DFT results

When Na2FeSO4F3 (P21/m, No. 11) is calculated with r²SCAN+U, the mean Bader basin volume (Na) is 8.7 Å³, the mean Bader basin volume (Fe) is 7.2 Å³, the mean Bader basin volume (S) is 3.5 Å³, the mean Bader basin volume (O) is 15.8 Å³ and the mean Bader basin volume (F) is 14.8 Å³.
We ran r2SCAN meta-GGA on SnAu4Mg5 (P4/mmm, No. 123) and found that its mean Bader basin volume (Mg) is 6.0 Å³, its mean Bader basin volume (Au) is 30.3 Å³ and its mean Bader basin volume (Sn) is 36.1 Å³.
We ran r2SCAN meta-GGA on Ta3Li3TeO12 (P1, No. 1) and found that its mean Bader basin volume (Li) is 3.0 Å³, its mean Bader basin volume (Ta) is 9.0 Å³, its mean Bader basin volume (Te) is 8.3 Å³ and its mean Bader basin volume (O) is 13.6 Å³.
When MgSbAsO6 (P-31c, No. 163) is calculated with r2SCAN meta-GGA, the mean Bader basin volume (Mg) is 5.1 Å³, the mean Bader basin volume (Sb) is 8.9 Å³, the mean Bader basin volume (As) is 5.8 Å³ and the mean Bader basin volume (O) is 12.9 Å³.
When Cu3PdY3 (Imm2, No. 44) is calculated with r2SCAN meta-GGA, the mean Bader basin volume (Y) is 17.2 Å³, the mean Bader basin volume (Pd) is 24.6 Å³ and the mean Bader basin volume (Cu) is 23.1 Å³.
When Zn17MgSr (R3m, No. 160) is calculated with r2SCAN meta-GGA, the mean Bader basin volume (Sr) is 17.6 Å³, the mean Bader basin volume (Mg) is 7.6 Å³ and the mean Bader basin volume (Zn) is 16.2 Å³.
When Ca4PdAu (P4/mmm) is calculated with r2SCAN meta-GGA, the mean Bader basin volume (Ca) is 17.8 Å³, the mean Bader basin volume (Pd) is 52.7 Å³ and the mean Bader basin volume (Au) is 55.7 Å³.
When VFe4 (I4/m) is calculated with r2SCAN meta-GGA, the mean Bader basin volume (V) is 10.3 Å³ and the mean Bader basin volume (Fe) is 12.4 Å³.
We ran r²SCAN+rVV10 on CuAgGe2Te4 (Fmm2, No. 42) and found that its mean Bader basin volume (Ag) is 24.1 Å³, its mean Bader basin volume (Cu) is 16.9 Å³, its mean Bader basin volume (Ge) is 22.4 Å³ and its mean Bader basin volume (Te) is 35.5 Å³.
When RhBiSb (P21/c) is calculated with r2SCAN meta-GGA, the mean Bader basin volume (Rh) is 19.8 Å³, the mean Bader basin volume (Bi) is 27.5 Å³ and the mean Bader basin volume (Sb) is 24.4 Å³.
When Al2TaZr2 (P4/mbm, No. 127) is calculated with r2SCAN meta-GGA, the mean Bader basin volume (Zr) is 16.3 Å³, the mean Bader basin volume (Ta) is 24.8 Å³ and the mean Bader basin volume (Al) is 19.7 Å³.
We ran r2SCAN meta-GGA on Rh4MnSr2As3 (P-4m2, No. 115) and found that its mean Bader basin volume (Sr) is 17.1 Å³, its mean Bader basin volume (Mn) is 13.0 Å³, its mean Bader basin volume (Rh) is 20.0 Å³ and its mean Bader basin volume (As) is 19.2 Å³.
We ran r2SCAN meta-GGA on Ga2Sc2Y (P4/mbm, No. 127) and found that its mean Bader basin volume (Y) is 20.9 Å³, its mean Bader basin volume (Sc) is 13.3 Å³ and its mean Bader basin volume (Ga) is 31.2 Å³.
We ran r2SCAN meta-GGA on AgCu3Pd2 (P4/mmm, No. 123) and found that its mean Bader basin volume (Pd) is 15.8 Å³, its mean Bader basin volume (Cu) is 11.3 Å³ and its mean Bader basin volume (Ag) is 16.0 Å³.
We ran r2SCAN meta-GGA on RhNi2Sr (Pmmn, No. 59) and found that its mean Bader basin volume (Sr) is 20.4 Å³, its mean Bader basin volume (Ni) is 16.8 Å³ and its mean Bader basin volume (Rh) is 24.3 Å³.
When FeSb2F8 (P-1, No. 2) is calculated with r²SCAN+U+rVV10, the mean Bader basin volume (Fe) is 9.8 Å³, the mean Bader basin volume (Sb) is 17.4 Å³ and the mean Bader basin volume (F) is 14.2 Å³.
We ran r2SCAN meta-GGA on BiInAu2 (Pm, No. 6) and found that its mean Bader basin volume (Au) is 23.9 Å³, its mean Bader basin volume (In) is 20.4 Å³ and its mean Bader basin volume (Bi) is 24.2 Å³.
We ran r2SCAN meta-GGA on Ru3Co (Pmmn, No. 59) and found that its mean Bader basin volume (Co) is 10.1 Å³ and its mean Bader basin volume (Ru) is 13.7 Å³.
We ran r²SCAN+rVV10 on C8H7BrO4 (P21/c, No. 14) and found that its mean Bader basin volume (C) is 8.5 Å³, its mean Bader basin volume (H) is 6.1 Å³, its mean Bader basin volume (O) is 15.9 Å³ and its mean Bader basin volume (Br) is 33.6 Å³.
When InRh4Y3 (R-3m, No. 166) is calculated with r2SCAN meta-GGA, the mean Bader basin volume (Y) is 14.0 Å³, the mean Bader basin volume (Rh) is 22.9 Å³ and the mean Bader basin volume (In) is 18.1 Å³.
When ScZrTi (P-3m1) is calculated with r2SCAN meta-GGA, the mean Bader basin volume (Sc) is 18.1 Å³, the mean Bader basin volume (Zr) is 26.2 Å³ and the mean Bader basin volume (Ti) is 18.6 Å³.
We ran r2SCAN meta-GGA on Y2Fe5B4 (Fmmm) and found that its mean Bader basin volume (Y) is 14.0 Å³, its mean Bader basin volume (Fe) is 12.1 Å³ and its mean Bader basin volume (B) is 10.6 Å³.
When Ga2Eu (Imma, No. 74) is calculated with r2SCAN meta-GGA, the mean Bader basin volume (Eu) is 20.8 Å³ and the mean Bader basin volume (Ga) is 22.4 Å³.
When B2 PdLi is calculated with r2SCAN meta-GGA, the mean Bader basin volume (Li) is 3.0 Å³ and the mean Bader basin volume (Pd) is 22.9 Å³.
When Al2Zn4MgBa (R-3m, No. 166) is calculated with r2SCAN meta-GGA, the mean Bader basin volume (Ba) is 29.9 Å³, the mean Bader basin volume (Mg) is 6.3 Å³, the mean Bader basin volume (Zn) is 24.1 Å³ and the mean Bader basin volume (Al) is 16.9 Å³.
When Al2CaSi2 (P63/mmc, No. 194) is calculated with r2SCAN meta-GGA, the mean Bader basin volume (Ca) is 14.6 Å³, the mean Bader basin volume (Al) is 8.4 Å³ and the mean Bader basin volume (Si) is 37.1 Å³.
When ZnNi2La2 (P4/mbm, No. 127) is calculated with r2SCAN meta-GGA, the mean Bader basin volume (La) is 22.5 Å³, the mean Bader basin volume (Ni) is 19.0 Å³ and the mean Bader basin volume (Zn) is 22.8 Å³.
When IrNbTi2 (Ama2, No. 40) is calculated with r2SCAN meta-GGA, the mean Bader basin volume (Ti) is 10.9 Å³, the mean Bader basin volume (Nb) is 16.3 Å³ and the mean Bader basin volume (Ir) is 26.2 Å³.
We ran r2SCAN meta-GGA on PtNi4Y (Cmmm, No. 65) and found that its mean Bader basin volume (Y) is 14.1 Å³, its mean Bader basin volume (Ni) is 12.4 Å³ and its mean Bader basin volume (Pt) is 21.0 Å³.
When Ir3Rh3Mg2B4 (Pm, No. 6) is calculated with r2SCAN meta-GGA, the mean Bader basin volume (Mg) is 6.0 Å³, the mean Bader basin volume (Rh) is 17.4 Å³, the mean Bader basin volume (Ir) is 19.6 Å³ and the mean Bader basin volume (B) is 6.9 Å³.
We ran r2SCAN meta-GGA on Al2Ni8As (Immm, No. 71) and found that its mean Bader basin volume (Ni) is 12.9 Å³, its mean Bader basin volume (Al) is 5.4 Å³ and its mean Bader basin volume (As) is 13.7 Å³.
We ran r2SCAN meta-GGA on Al5Ni6Mn (Cmmm, No. 65) and found that its mean Bader basin volume (Mn) is 10.8 Å³, its mean Bader basin volume (Ni) is 16.9 Å³ and its mean Bader basin volume (Al) is 5.9 Å³.